First-principles data

monoclinic HgTi₂Se₄ (space group #12)
functional: r2SCAN+rVV10
volume: 27.2 Å³/atom

Pd2CuSn (space group Pmmn)
functional: r²SCAN
volume: 15.3 Å³/atom

Fr2LiSbCl6 (space group Fm-3m)
functional: r2SCAN+rVV10
volume: 28.9 Å³/atom

cubic FeSn₃Se (space group #221)
functional: r²SCAN
volume: 23.3 Å³/atom

trigonal LiSrAlSb₂ (space group #156)
functional: r2SCAN+rVV10
volume: 27.8 Å³/atom

orthorhombic Sc₆AuGa₅ (space group #65)
functional: r²SCAN
volume: 18.9 Å³/atom

orthorhombic La₄Ni₃Ge (space group #25)
functional: r²SCAN
volume: 23.6 Å³/atom

cubic CdPuF₆ (space group #225)
functional: r²SCAN
volume: 20.8 Å³/atom